Simulation summary

Within DFT-PBEsol, a slab cut parallel to the (001) plane of Sr₂PdO₃ (about 13 Å thick, with Ca for the outermost Sr) is found to have an average nearest-neighbor distance of 2.142 Å, a distance between the outermost atomic planes of 10.35 Å and a shortest interatomic distance between a substituted site and the remainder of the film of 2.357 Å.

Within DFT-PBEsol, L12 NbCo₃(111) (Pm-3m, cubic) (12.4 Å film) is found to have an average nearest-neighbor distance of 2.494 Å, a film thickness (nucleus to nucleus) of 10.29 Å and a minimum atomic pair distance r_min of 2.463 Å.

Within DFT-PBEsol, Si₂CGe(100) (Pmn2₁, orthorhombic) (4.9 Å film) is found to have an average nearest-neighbor distance of 2.002 Å, a film thickness (nucleus to nucleus) of 4.461 Å and a minimum atomic pair distance r_min of 1.814 Å.

A 2D sheet of ordered MoTe₀.₅S₁.₅ (Cm, monoclinic) (2 layers) was studied in PBE+D3(BJ), where its average nearest-neighbor distance equals 2.450 Å, its distance between the outermost atomic planes equals 9.881 Å and its average layer spacing d_avg equals 6.380 Å.

The (100) surface of Co6Pd (C2/m) (8.4 Å film) was studied in DFT-PBE, where its average nearest-neighbor distance equals 2.429 Å, its film thickness (nucleus to nucleus) equals 7.649 Å and its minimum atomic pair distance r_min equals 2.362 Å.

Fe₂CoAg(110) (Pmmm, orthorhombic) (6.4 Å film) was studied in DFT-PBE, where its average nearest-neighbor distance equals 2.461 Å, its film thickness (nucleus to nucleus) equals 4.564 Å and its minimum atomic pair distance r_min equals 2.312 Å.

Within DFT-PBE, Pb₄SnSeTe₄(100) (Imm2, orthorhombic) (4.6 Å film) is found to have an average nearest-neighbor distance of 2.982 Å, a film thickness (nucleus to nucleus) of 2.455 Å and a minimum atomic pair distance r_min of 2.771 Å.

Mn₂PtNi(110) (Pmmm, orthorhombic) (4.2 Å film) was studied in DFT (LDA) (remark: doubtful), where its average nearest-neighbor distance equals 2.260 Å, its film thickness (nucleus to nucleus) equals 2.114 Å and its minimum atomic pair distance r_min equals 2.091 Å.

Within DFT-PBE, the (11-20) surface of delafossite CuInO2 (R-3m) (8.4 Å film) is found to have an average nearest-neighbor distance of 1.917 Å, a film thickness (nucleus to nucleus) of 6.700 Å and a minimum atomic pair distance r_min of 1.825 Å.

In₂AlP₃(11-20) (P3m1, trigonal) (8.2 Å film) was studied in DFT-PBE, where its average nearest-neighbor distance equals 2.451 Å, its film thickness (nucleus to nucleus) equals 6.861 Å and its minimum atomic pair distance r_min equals 2.342 Å.

CaPtGa(010) (Pnma, orthorhombic) (8.8 Å film) was studied in DFT (r2SCAN), where its average nearest-neighbor distance equals 2.657 Å, its film thickness (nucleus to nucleus) equals 6.642 Å and its minimum atomic pair distance r_min equals 2.499 Å.

aluminum arsenide(110) (18.2 Å film) was studied in DFT-PBE, where its average nearest-neighbor distance equals 2.469 Å, its film thickness (nucleus to nucleus) equals 16.67 Å and its minimum atomic pair distance r_min equals 2.444 Å.

cubic niobium monocarbide(001) (4.5 Å film) was studied in DFT-PBE, where its average nearest-neighbor distance equals 2.133 Å, its film thickness (nucleus to nucleus) equals 2.240 Å and its minimum atomic pair distance r_min equals 2.133 Å.

Within DFT-PBE, the (100) surface of orthorhombic MnP (Pnma) (7.8 Å film) is found to have an average nearest-neighbor distance of 2.292 Å, a film thickness (nucleus to nucleus) of 7.230 Å and a minimum atomic pair distance r_min of 2.282 Å.

Within DFT-PBEsol, the (100) surface of FeCo4 (C2/m) (10.7 Å film) is found to have an average nearest-neighbor distance of 2.401 Å, a film thickness (nucleus to nucleus) of 9.689 Å and a minimum atomic pair distance r_min of 2.379 Å.

Within PBE+D3(BJ), a sheet of epsilon-GaTe (P-6m2) (3 layers) is found to have an average nearest-neighbor distance of 2.563 Å, a distance between the outermost atomic planes of 21.55 Å and an average layer spacing d_avg of 8.278 Å.

The (10-10) surface of InGa5As6 (P31m) (6.1 Å film) was studied in DFT-PBEsol, where its average nearest-neighbor distance equals 2.446 Å, its film thickness (nucleus to nucleus) equals 4.745 Å and its minimum atomic pair distance r_min equals 2.403 Å.

Within DFT-PBE, ordered CdS₀.₅Se₀.₅(11-20) (P3m1, trigonal) (4.3 Å film) is found to have an average nearest-neighbor distance of 2.508 Å, a film thickness (nucleus to nucleus) of 2.724 Å and a minimum atomic pair distance r_min of 2.474 Å.

Within DFT-PBEsol, stannic oxide(0001) (P3₁21, trigonal) (10.4 Å film) is found to have an average nearest-neighbor distance of 1.939 Å, a film thickness (nucleus to nucleus) of 8.164 Å and a minimum atomic pair distance r_min of 1.916 Å.

Within DFT-PBEsol, NbZrN₂(11-20) (P-6m2, hexagonal) (6.1 Å film) is found to have an average nearest-neighbor distance of 2.090 Å, a film thickness (nucleus to nucleus) of 4.556 Å and a minimum atomic pair distance r_min of 2.002 Å.

VCo₂NiSi₂(010) (P2₁/m, monoclinic) (7.1 Å film) was studied in DFT-PBEsol, where its average nearest-neighbor distance equals 2.259 Å, its film thickness (nucleus to nucleus) equals 5.700 Å and its minimum atomic pair distance r_min equals 2.214 Å.

orthorhombic palladium monosilicide(010) (3.4 Å film) was studied in DFT-PBEsol, where its average nearest-neighbor distance equals 2.329 Å, its film thickness (nucleus to nucleus) equals 1.478 Å and its minimum atomic pair distance r_min equals 2.329 Å.

Fe₂Ni₃(100) (C2/m, monoclinic) (3.6 Å film) was studied in DFT-PBEsol, where its average nearest-neighbor distance equals 2.393 Å, its film thickness (nucleus to nucleus) equals 2.235 Å and its minimum atomic pair distance r_min equals 2.379 Å.

Within DFT-PBEsol, ordered Hf₀.₅Zr₀.₅C(110) (P4/mmm, tetragonal) (7.0 Å film) is found to have an average nearest-neighbor distance of 2.262 Å, a film thickness (nucleus to nucleus) of 4.601 Å and a minimum atomic pair distance r_min of 2.215 Å.